DFT results

Ta21Os8C18 (No. 147) | r2SCAN | density 16.06 g/cm^3 | energy relative to competing phases 82 meV per atom | E_coh 8.36 eV per atom | DOS at E_F 0.48 per eV per atom
SrCu2S2 (No. 141) | a photovoltaic cell's simulation (drift-diffusion, with HSE06's gap and AMSET on r2SCAN's bands) | power conversion efficiency under 405 nm laser illumination 39.2 % | PV cell fill factor under monochromatic laser light at 405 nm 74 % | I_sc per watt of incident laser power at 405 nm 213 mA/W | open-circuit voltage under 405 nm laser illumination 2.47 V
Co2PdTe2 (I4/mmm) | r2SCAN | heat of formation 0.2 eV per atom
CoSnO4 (R-3m) | r2SCAN+U+rVV10 (remark: the magnetic order is undecided) | net magnetic moment μ 0.2 μ_B/atom
AgMn2AlTe4 (No. 115) | r2SCAN+rVV10 | density 5.50 g/cm^3 | energy relative to competing phases 64 meV per atom | E_coh 3.40 eV per atom
AlSiCN (No. 156) | derived from diffusion Monte Carlo on cohesion (with LDA's fixed nodes) and from the RPA on formation and cohesion (on r2SCAN's orbitals) | amount by which the random phase approximation underestimates the cohesive energy 0.27 eV per atom
ErYO2(SeO4) (No. 2) | r2SCAN+rVV10 (remark: 4f levels left out) | calculated band gap 3.7 eV
Zr2SiN4 (P21/m) | r2SCAN | density 5.01 g/cm^3 | energy relative to competing phases 173 meV per atom | E_coh 6.49 eV per atom
Ba2PdMoTe4 (No. 1) | r2SCAN | density 6.12 g/cm^3 | energy relative to competing phases 73 meV per atom | E_coh 4.02 eV per atom | DOS at E_F 0.18 per eV per atom
Tl4SiO4 (No. 82) | HSE06 | calculated band gap 3.0 eV
PbSc2Se4 (No. 62) | r2SCAN+rVV10 | heat of formation -1.6 eV per atom
Ag4Se (No. 11) | r2SCAN+rVV10 | heat of formation -0.1 eV per atom